optB88-vdW run on cubic perovskite rubidium calcium chloride finished: volume = 30.5 Å³/atom
hybrid DFT (HSE06) run on Co2LaSi (R-3m) finished: D(E) averaged from about 0.2 eV below to about 0.2 eV above EF = 0.403 states/eV per atom, average Fermi velocity = 4.462 10⁵ m/s, shear modulus (VRH average) = 37.05 GPa, aggregate Young's modulus Y (VRH) = 100.0 GPa, C11 = 207.8 GPa, C12 = 61.02 GPa
DFT (LDA) run on GaAlSc4N2 (P-6m2), on the lattice of Sc4InGaN2 finished: D(E) averaged from about 0.2 eV below to about 0.2 eV above EF = 0.572 states/eV per atom
DFT-PBEsol run on HgCdS2 (C2), +2.4% biaxial strain in the (010) plane, other dimensions held (remark: doubtful) finished: average ε∞ = 9.066, zero-frequency electronic refractive index (directional average) = 3.011
vdW-DF-C09 run on NaLuPo2 (R-3m), +2.4% uniaxial strain along [11-20] finished: calculated band gap = 0.84 eV
DFT-PBEsol run on BaLuCuSe3 (Cmcm) finished: effective mass of electrons = 0.55 m₀
HISS run on Cd2AsI (I-42d) finished: calculated minimum direct energy gap = 1.834 eV, shear modulus (VRH average) = 11.49 GPa, aggregate Young's modulus Y (VRH) = 30.89 GPa, C11 = 40.39 GPa, C12 = 27.57 GPa, C13 = 28.31 GPa
vdW-DF2 run on Zn4S3Te (P-4m2) finished: volume = 24.0 Å³/atom
MGGAC run on CdSrC2N4 (R-3m), 1 + 1 superlattice finished: effective mass of electrons = 0.64 m₀
PET-OMat-S (machine-learned potential) run on RhV (P2/m), +2% biaxial strain in the (001) plane finished: lowest optical phonon frequency at Γ (imaginary shown as negative) = 107.6 cm⁻¹
MS2 run on AlBNAs (R3m), -1% biaxial strain in the (11-20) plane finished: volume = 12.1 Å³/atom
hybrid DFT (HSE06) run on In2Pd3Ni (P-3m1), on the lattice of NiCu3In2 (remark: without LO-TO splitting) finished: maximum zone-center phonon frequency (no LO-TO splitting) = 236 cm⁻¹